When Na₂LiTi₃As₃ (P6₃/mcm, #193) is calculated with r²SCAN, the density is 4.45 g/cm³, the energy above competing phases is 406 meV/atom, the cohesive energy is 3.39 eV/atom and the states at Fermi level is 0.17 per eV per atom.
When Ti₂Al₅Ge (Cmmm, #65) is calculated with r²SCAN, the density is 4.05 g/cm³, the energy above competing phases is 6 meV/atom, the cohesive energy is 4.32 eV/atom and the states at Fermi level is 0.27 per eV per atom.
We ran r²SCAN on FeSi₂₂O₄₄(PO₄) (P1, #1) and found that its density is 2.67 g/cm³, its energy above competing phases is 19 meV/atom and its cohesive energy is 6.36 eV/atom.
We ran r2SCAN+rVV10 on BaCuInS3 (Cm) and found that its density is 4.71 g/cm³, its energy above competing phases is 73 meV/atom and its cohesive energy is 4.23 eV/atom.
We ran r²SCAN on Pb₂Ti₃O₈ (C2/m, #12) and found that its density is 6.31 g/cm³, its energy above competing phases is 26 meV/atom and its cohesive energy is 5.96 eV/atom.
When NaLiMgSnSe₄ (I4̄, #82) is calculated with r2SCAN+rVV10, the density is 3.77 g/cm³, the energy above competing phases is 22 meV/atom and the cohesive energy is 3.42 eV/atom.
When SrFeO₄ (I4₁/amd, #141) is calculated with r²SCAN, the density is 3.75 g/cm³, the energy above competing phases is 72 meV/atom and the cohesive energy is 4.81 eV/atom.
When Yb₂Ta₄C₅ (P3̄m1, #164) is calculated with r²SCAN, the density is 12.82 g/cm³, the energy above competing phases is 39 meV/atom, the cohesive energy is 7.29 eV/atom and the states at Fermi level is 0.59 per eV per atom.
We ran r²SCAN on CaYSi₂ (Amm2, #38) and found that its density is 3.42 g/cm³, its energy above competing phases is 41 meV/atom, its cohesive energy is 4.60 eV/atom and its states at Fermi level is 0.55 per eV per atom.
When TaGaAs (C2/m, #12) is calculated with r²SCAN, the density is 11.07 g/cm³, the cohesive energy is 4.85 eV/atom and the states at Fermi level is 0.243 per eV per atom.
When SiO2 (P212121) is calculated with r²SCAN, the density is 2.22 g/cm³, the energy above competing phases is 10 meV/atom and the cohesive energy is 6.46 eV/atom. Measurements on SiO2 (amorphous) find a cohesive energy of 1851.5 kJ/mol (298 K, enthalpy of atomisation from thermochemical data). Measurements on SiO2 (γ-tridymite (orthorhombic)) find a density of 2.26 g/cm³ (293 K).
We ran r²SCAN on CaAg₂O₄ (I4₁/a, #88) and found that its density is 5.99 g/cm³ and its cohesive energy is 3.85 eV/atom.
We ran r²SCAN on Sr₆YAl(BO₃)₆ (R3̄, #148) and found that its density is 4.25 g/cm³, its energy above competing phases is -20 meV/atom and its cohesive energy is 6.49 eV/atom.
We ran r2SCAN+rVV10 on As (P3̄m1, #164) and found that its density is 4.93 g/cm³, its cohesive energy is 3.06 eV/atom and its states at Fermi level is 0.107 per eV per atom. Experimentally, As (R-3m) has a cohesive energy of 302 kJ/mol (atomisation energy). Experimentally, As (grey, trigonal, R-3m) has a density of 5.73 g/cm³ (298 K).
We ran r²SCAN on TbB3O6 (C2/c) and found that its density is 4.97 g/cm³ and its energy above competing phases is 25 meV/atom.
We ran r²SCAN on MnP-type IrSi (Pnma, #62) and found that its density is 12.95 g/cm³, its energy above competing phases is -28 meV/atom, its cohesive energy is 6.61 eV/atom and its states at Fermi level is 0.35 per eV per atom. When it is measured, the density is 13.1 g/cm³.
We ran r²SCAN on CrFe₂Co₄Pt₉ (P4/mmm, #123) and found that its density is 16.13 g/cm³, its energy above competing phases is 36 meV/atom, its cohesive energy is 5.41 eV/atom and its states at Fermi level is 0.74 per eV per atom.
We ran r2SCAN+rVV10 on Cu4Ga3AlTe8 (P-4) and found that its density is 5.81 g/cm³, its energy above competing phases is 0 meV/atom and its cohesive energy is 3.41 eV/atom.
We ran HSE on Ga₂₃TaB₈N₃₂ (P1, #1) and found that its density is 5.73 g/cm³.
When KTa₆Si₆N₁₅ (P6̄2m, #189) is calculated with r²SCAN, the density is 7.45 g/cm³, the energy above competing phases is 27 meV/atom, the cohesive energy is 6.56 eV/atom and the states at Fermi level is 0.19 per eV per atom.
When In₈W₇Se₁₄S₈ (P6̄, #174) is calculated with r²SCAN, the density is 6.10 g/cm³, the energy above competing phases is 54 meV/atom and the cohesive energy is 4.31 eV/atom.
We ran r2SCAN+rVV10 on NaAlSiTeSe₂S (P1, #1) and found that its density is 3.46 g/cm³.
When CuBeTe2 (R3m) is calculated with optB86b-vdW, the density is 5.75 g/cm³, the energy above competing phases is 47 meV/atom and the states at Fermi level is 0.43 per eV per atom.
When URu₂Si₂ (I4/mmm, #139) is calculated with r²SCAN, the density is 9.95 g/cm³, the energy above competing phases is -127 meV/atom, the cohesive energy is 6.31 eV/atom and the states at Fermi level is 0.49 per eV per atom. Measurements on it find a density of 10.1 g/cm³ (body-centred tetragonal).
We ran r²SCAN on LiCaMgPd₁₃Si₂ (P4mm, #99) and found that its density is 9.00 g/cm³, its energy above competing phases is 51 meV/atom, its cohesive energy is 4.30 eV/atom and its states at Fermi level is 0.59 per eV per atom.
When ordered Cs₀.₅Rb₀.₅Se (Pmc2₁, #26) is calculated with r2SCAN+rVV10, the density is 4.49 g/cm³, the energy above competing phases is 3 meV/atom and the cohesive energy is 2.89 eV/atom.
When Hf₃Te₂ (I4/mmm, #139) is calculated with r2SCAN+D4, the density is 10.43 g/cm³, the energy above competing phases is -35 meV/atom and the states at Fermi level is 0.37 per eV per atom.
When LiNi5Zn2GeAs (R3m) is calculated with r2SCAN+rVV10, the density is 8.37 g/cm³, the energy above competing phases is 92 meV/atom, the cohesive energy is 3.93 eV/atom and the states at Fermi level is 0.53 per eV per atom.
We ran r²SCAN on YCoNi₃B (P6/mmm, #191) and found that its density is 7.47 g/cm³, its energy above competing phases is 43 meV/atom, its cohesive energy is 5.21 eV/atom and its states at Fermi level is 0.45 per eV per atom.
When InBO₃ (P6̄2c, #190) is calculated with r²SCAN, the density is 5.33 g/cm³, the energy above competing phases is 125 meV/atom and the cohesive energy is 5.58 eV/atom.
When LaRuSiH (P4/nmm, #129) is calculated with r²SCAN, the density is 6.55 g/cm³, the cohesive energy is 5.17 eV/atom and the states at Fermi level is 0.286 per eV per atom.
We ran r²SCAN on Hf5Pt2Cu3In3Sn2 (Cm) and found that its density is 11.21 g/cm³, its energy above competing phases is 26 meV/atom and its cohesive energy is 5.13 eV/atom.